Task: estimate the transition-state theory on rev-vdW-DF2//r2SCAN+rVV10 result for the reaction acetone → C3H5O* + H* (by C-H scission) on Ru (0001), bare (1.01 nm² cell, gas at 10 Pa) (remark: this method missed its lab check on sticking probabilities).
Answer: Arrhenius activation energy E_a with the adsorbed state as initial state, T = 250 °C 0.29 eV, log10 of the surface reaction rate constant relative to the adsorbed state, k in s⁻¹, T = 250 °C 10.1, log10 k_r (reverse reaction, k_r in s⁻¹) at 250 °C 3.7 and log10 of the reaction probability at 250 °C 0.0

Task: estimate the transition-state theory on r2SCAN+rVV10 result for the reaction N-H* + Ru(EtCp)2 → N-Ru(EtCp)* + EtCpH (Ru(EtCp)2 = bis(ethylcyclopentadienyl)ruthenium) at a full inhibitor layer of hexafluoroacetylacetone (enol) (bound by Hhfac + NH2* → C5HO2F6* + NH3; 1.7 per nm²) on NH2/NH-terminated amorphous Si3N4 (4.3 NH2/nm², 4.3 NH/nm²) (1.16 nm² cell, gas at 10 Pa) (remark: not checked against measurements; its edge-sharing tetrahedra may be unusually reactive; one patch of a glass that a learned potential made; the slab has a lower form; with estimated vibrations).
Answer: Arrhenius activation energy E_a with the adsorbed state as initial state, T = 250 °C 3.10 eV, log10 of the pre-exponential factor for the reaction from the adsorbed state in s⁻¹ at 250 °C 12.9, log10 of the surface reaction rate constant relative to the adsorbed state, k in s⁻¹, T = 250 °C -17.0, log10 k_r (reverse reaction, k_r in s⁻¹) at 250 °C 8.9, k_B T² d ln k_des/dT for the gaseous product at 250 °C 1.30 eV and log₁₀ of the Arrhenius prefactor for desorption of the gaseous reaction product, in s⁻¹, at 250 °C 18.4